ScInSe2 (R-3m), (11-20) surface, 7.7 Å film by HSE06 => calculated band gap 1.44 eV
(11-20)-oriented BaNi3 surface (No. 166), 12.2 Å film by PBEsol => surface energy 1.33 J/m²
Rb2LaOsO6 (No. 225), Sc_{La} defect, 1 in 4 by PBEsol => density of states within about 0.4 eV of the Fermi level 0.445 states/eV per atom
(110)-oriented MgY5Sc4 surface (No. 123), 7.3 Å film by PBEsol => work function 3.12 eV
LiSr3Ru2O9 (No. 147), neutral H_{i} defect, 45-atom cell, from the pure elements by PBEsol => formation energy -0.78 eV
LuSn2, (001) slab, about 8 Å thick, with Y for the outermost Lu by HSE06 (remark: doubtful) => density of states within about 0.2 eV of the Fermi level 0.379 states/eV per atom
SrScCuTe3 (No. 11) by PET-OMAD-S (machine-learned potential) => volume 27.8 Å³ per atom
ordered InP0.25As0.75 (No. 6), S_{P} defect, 1 in 4 by MS-B86bl (remark: doubtful: it includes the strain energy of another functional's geometry) => substitution energy -0.07 eV
(110)-oriented HfZr2Cu surface (No. 123), 8.9 Å film by mBEEF => work function 3.80 eV
ordered In0.5Ga0.5As0.375Sb0.625 (No. 1), neutral V_{Ga} defect (site 3 of 4), 32-atom cell by r2SCAN => mean outward shift of the defect site's first shell of neighbours -0.300 Å, largest shift of a host atom 0.393 Å
(100)-oriented AuAg5Zn6 surface (No. 12), 13.5 Å film by HSE06 => density of states within about 0.2 eV of the Fermi level 0.251 states/eV per atom
PdNi5 (P-6m2), (11-20) surface, 6.3 Å film by PBEsol => density of states within about 0.2 eV of the Fermi level 1.757 states/eV per atom, spin polarisation near the Fermi level -75.28 %, largest spin moment on one atom 0.814 μB
Ti3Ir2Si3 (No. 63), neutral V_{Ti} defect (10-fold site), 48-atom cell by BEEF-vdW => density of states within about 0.4 eV of the Fermi level 0.690 states/eV per atom
HfNiP (No. 62), Nb_{Hf} defect, 1 in 8 by r2SCAN => substitution energy 0.61 eV
SnSi5 (No. 36), neutral Sn_{i} defect, 36-atom cell by PBEsol => density of states within about 0.4 eV of the Fermi level 0.206 states/eV per atom
(010)-oriented YB2C surface (No. 55), 6.8 Å film by r2SCAN => surface energy 2.38 J/m²
(001)-oriented Na3Ca2BiO6 surface (No. 70), 14.9 Å film by HSE06 => ionization potential 5.06 eV
Ag3PSe4 (No. 31), Bi_{Ag} defect (site 2 of 2), 1 in 12 by r2SCAN => calculated widest gap near the Fermi level 0.924 eV, calculated gap between filled and empty levels 0.924 eV
In2Si2O7 (Fd-3m), Cr substituting for Si, 1 in 8 by r²SCAN+rVV10 => net spin moment of the cell 2 μB, largest spin moment on one atom 1.787 μB
(110)-oriented iron monosilicide surface (No. 221), 13.5 Å film by WC => density of states within about 0.2 eV of the Fermi level 0.370 states/eV per atom
MgVO3 (No. 63) by GW (G0W0 from r²SCAN) (remark: doubtful) => calculated widest gap near the Fermi level 3.710 eV
(10-10)-oriented Li2IrSi3 surface (No. 194), 8.6 Å film by PBEsol => surface energy 1.08 J/m²
(10-10)-oriented FeCo3Pd2 surface (No. 164), 9.1 Å film by EAM (force field) => surface energy 1.81 J/m²
ordered ZrSe1.5Te0.5, 2D form by HISS+SOC => calculated widest gap near the Fermi level 0.928 eV, calculated gap between filled and empty levels 0.928 eV